We ran r2SCAN+U on KFeSe2O8 in C2/m and found that its volume is 15.0 Å³/atom.